Simulation summary

* KNa2MnBr6 (P1): r2SCAN+U+rVV10 mean electron mass 9.90 electron masses
* HfPdAgIn (F-43m): r2SCAN meta-GGA plasma frequency 4.33 eV, rms Fermi velocity 6.16 ×10⁵ m/s, resistivity times mean free path 16.4 ×10⁻¹⁶ Ω m²
* CsCeAgSe<sub>3</sub> (No. 11): HSE06 hybrid DFT calculated least direct gap 1.23 eV, calculated band gap with spin-orbit coupling 1.03 eV, calculated least direct gap with spin-orbit coupling 1.09 eV
* Li<sub>4</sub>BeO<sub>3</sub> (No. 9): r2SCAN shifted to the HSE06 gap refractive index at 589 nm (along b) 1.62, refractive index at 589 nm (at 7° from a) 1.63, refractive index at 589 nm (nearly perpendicular to the ab plane) 1.65
* S4I2O15 (P1): r2SCAN with spin–orbit coupling valence spin splitting 6 meV, valence spin splitting coefficient α 0.08 eV Å, conduction spin splitting 13 meV
* Ag6TiF12 (R-3): r2SCAN meta-GGA field gradient Vzz (Ag) 2.87 ×10²¹ V/m², field gradient's asymmetry (Ag) 0.22, field gradient Vzz (Ti) 0.82 ×10²¹ V/m², field gradient's asymmetry (Ti) 0.00, quadrupole coupling size (Ti) 4.90 MHz, highest NQR line (Ti) 1.05 MHz
* Na<sub>2</sub>CaCeF<sub>8</sub> (No. 119): r2SCAN meta-GGA mean Bader charge (Na) 0.91 e, mean Bader charge (Ca) 1.70 e, mean Bader charge (Ce) 2.66 e, mean Bader charge (F) -0.77 e
* C<sub>12</sub>H<sub>10</sub>I<sub>3</sub>N<sub>2</sub>Sb (No. 2): r2SCAN+rVV10 energy above hull 219 meV/atom, cohesive energy 4.77 eV/atom, density 2.77 g/cm³, formation energy with spin-orbit coupling -0.033 eV/atom
* Zr<sub>3</sub>Fe<sub>7</sub>Co<sub>2</sub> (No. 166): r2SCAN meta-GGA site moments (Co) 1.76 μB
* CaSn2F11 (Ibam): r2SCAN shifted to the HSE06 gap refractive index at long wavelengths 1.40, electronic permittivity 1.96, refractive index at 589 nm 1.41, birefringence at long wavelengths 0.061, birefringence at 589 nm 0.068, Abbe number 63
* Y<sub>2</sub>MgPd<sub>5</sub>Zn<sub>2</sub> (No. 127): r2SCAN meta-GGA nearest neighbours (Pd–Zn) 2.50 Å, nearest neighbours (Y–Zn) 2.77 Å, nearest neighbours (Mg–Pd) 2.82 Å
* Ag2PdCr2O6 (C2/m): r2SCAN+U mean spins with what they induce (Cr) 3 μB